Q: What does DFT (PBEsol) give for ScRuNiZn in F-43m, #216?
A: The formation energy from the elements is -0.30 eV per atom.

Q: What does MACE-MPA-0 (machine-learned potential) give for Ti4TaN4 in I4/m?
A: The formation energy from the elements is -1.57 eV per atom.

Q: What does HSE06 hybrid DFT give for Zr2Ta3Ir in P63/mmc, #194 (remark: doubtful: it includes the strain energy of another functional's geometry)?
A: The formation energy from the elements is -0.46 eV per atom.

Q: What does DFT-LDA give for Zr2NbTi3Ge2Si in Amm2 (remark: doubtful: it includes the strain energy of another functional's geometry)?
A: The formation energy from the elements is -0.78 eV per atom.